DFT results

crystal & symmetry & case & method & remark & result \\
\hline
Co$_{2}$NiRu & #123 & - & WC & not the ground state & density of states within about 0.2 eV of the Fermi level 1.381 states/eV per atom; mean Fermi velocity 2.672 10⁵ m/s; spin polarisation near the Fermi level -34.09 %; largest spin moment on one atom 1.283 μB \\
CoCu & P3m1 & +0.5% biaxial strain in the (0001) plane & AM05 & - & density of states within about 0.2 eV of the Fermi level 0.840 states/eV per atom; spin polarisation near the Fermi level -59.29 %; largest spin moment on one atom 1.651 μB \\
LuO$_{3}$Sc & #160 & +3% uniaxial strain along [0001], other dimensions held & PET-OMat-S (machine-learned potential) & - & energy relative to the unstrained cell 7.578 meV/atom; uniaxial stress, positive in tension 6.028 GPa \\
Br$_{3}$I$_{3}$K$_{2}$Te & #160 & - & PET-OMat-S (machine-learned potential) & - & lowest optical phonon at the zone centre (negative if imaginary) -35.19 cm⁻¹ \\
Pb$_{2}$S$_{2}$SnTe & #107 & - & LAK & doubtful: it includes the strain energy of another functional's geometry & formation energy -0.50 eV/atom \\
Sn2ScTaO6 & Fm-3m & at 5 GPa & PET-MAD-S 1.6 (machine-learned potential) & - & volume 12.9 Å³/atom \\
HfO$_{8}$TiZr$_{2}$ & #21 & -2% biaxial strain in the (001) plane & DFT-LDA & - & computed band gap 2.90 eV \\
O$_{6}$Sr$_{2}$TaTi & #123 & +3% uniaxial strain along [100], other dimensions held & WC & - & density of states within about 0.2 eV of the Fermi level 0.211 states/eV per atom; energy relative to the unstrained cell 12.13 meV/atom; uniaxial stress, positive in tension 9.887 GPa \\
ordered Ge$_{0.5}$Si$_{0.5}$O$_{2}$ & #82 & -2.4% biaxial strain in the (110) plane & PET-OMat-S (machine-learned potential) & - & energy relative to the unstrained cell 4.338 meV/atom; mean in-plane stress, positive in tension -1.796 GPa \\
WMoN2 & P63/mmc & - & GGA-PBEsol & - & elastic constant C33 822.1 GPa; elastic constant C44 225.7 GPa \\
ordered FeGe$_{0.25}$Si$_{0.75}$ & #146 & +2% biaxial strain in the (0001) plane & GGA-PBE & - & magnetic moment 0.49 μB/atom \\
GaNiZn$_{2}$ & #123 & +1.5% biaxial strain in the (001) plane & GGA-PBE & - & lattice constant a 2.782 Å; lattice constant c 7.509 Å; density 7.407 g/cm³; mean distance to the nearest neighbour 2.589 Å; shortest distance from Ni to its first shell of neighbours 2.525 Å; longest distance from Ni to its first shell of neighbours 2.782 Å \\
MgSSeZn & #156 & - & WC & - & formation energy -0.97 eV/atom \\
AlKO$_{6}$Zr$_{2}$ & #38 & started as Amm2 & MACE-MPA-0 (machine-learned potential) & - & formation energy -2.92 eV/atom \\
AgInO$_{6}$V$_{2}$ & #63 & - & PBE+U & - & lattice constant a 7.801 Å; lattice constant b 7.408 Å; lattice constant c 7.779 Å \\
F$_{6}$LaLu & #10 & - & GGA-PBE & - & lowest optical phonon at the zone centre (negative if imaginary) -54.05 cm⁻¹ \\